Computed values

Compound & Space group & System & Functional & Remark & Result \\
\hline
ZrTa2NbB4 & Pmm2 & - & hybrid DFT (HSE06) & doubtful: it includes the strain energy of another functional's geometry & enthalpy of formation -0.90 eV/atom \\
CsPbBiBr6 & P312 & - & PET-MAD-S 1.6 (machine-learned potential) & without LO-TO splitting & highest optical phonon frequency at Γ 153 cm-1 \\
monoclinic YNbSe$_{4}$ & C2/c & -2% (010) biaxial strain & DFT (PBEsol) & - & lowest optical phonon frequency at Γ (imaginary shown as negative) 36.11 cm-1 \\
orthorhombic V$_{4}$CuGa & Cmmm & - & MACE-MPA-0 (machine-learned potential) & without LO-TO splitting & highest optical phonon frequency at Γ 256 cm-1 \\
trigonal GaAsSiS & P3m1 & - & SevenNet-l3i5+D3(BJ) (machine-learned potential) & - & enthalpy of formation -0.36 eV/atom \\
tetragonal CsKCaH$_{4}$ & I4mm & - & mTASK & - & directional harmonic mean hole mass ⟨1/m$_{h}$*⟩⁻¹ 1.948 m_e \\
TiPd7 & Fm-3m & +3% biaxial strain in the (001) plane, other dimensions held & DFT (r2SCAN) & - & average nearest-neighbor distance 2.802 Å; minimum first-shell distance around Ti 2.802 Å; longest Ti bond length in the first coordination shell 2.843 Å \\
MgB2C2 & Pnnm & - & DFT (r2SCAN) & - & enthalpy of formation -0.27 eV/atom \\
rhombohedral NaLuPoTe & R3m & (1+1) SL & PET-MAD-S 1.6 (machine-learned potential) & - & shear modulus (VRH average) 20.93 GPa; Hill-averaged Young's modulus 51.14 GPa; highest Γ-point phonon frequency of the simulation cell 140.3 cm-1; ν$_{H}$ 0.222; polycrystalline longitudinal sound velocity 2.869 km s⁻¹; speed of sound (shear waves, polycrystal) 1.716 km s⁻¹ \\
trigonal ZrSn$_{2}$S$_{3}$Se$_{3}$ & P3m1 & under uniaxial strain of +0.75% in the [11-20] direction & HSE06+D3(BJ) & - & calculated min. direct gap 1.881 eV; strain energy per atom 0.487 meV atom⁻¹; uniaxial stress (tension positive) 0.899 GPa \\
La5LiS8 & I-4 & - & DFT (PBEsol) & - & orientationally averaged electronic relative permittivity ε$_{r}$,∞ 8.195; static refractive index n(0) averaged over directions 2.863; optical birefringence (extraordinary minus ordinary) 0.017 \\
Y2ScRh3Ni3In3 & Imm2 & - & DFT (LDA) & - & DOS within ~0.4 eV of E$_{F}$ 0.665 states/eV per atom \\
monoclinic HfPtS$_{3}$Se & Cm & - & r2SCAN+D3(BJ) & - & enthalpy of formation -1.18 eV/atom \\
orthorhombic Co$_{4}$ZrTaSi$_{4}$ & Cmmm & -0.8% (001) biaxial strain & r2SCAN+SOC & - & volume 12.7 Å³/atom \\
Pt3STeSe4 & P1 & - & r2SCAN+D3(BJ) & - & ρ 9.217 g/cm^3; average nearest-neighbor distance 2.491 Å; a-axis length 6.425 Å; unit-cell parameter b 6.428 Å; lattice constant c 6.452 Å; avg. distance from Se to its 3 NNs 2.521 Å \\
orthorhombic ordered ScSBr$_{0.5}$I$_{0.5}$ & Pmm2 & - & DFT (LDA) & - & volume 25.5 Å³/atom \\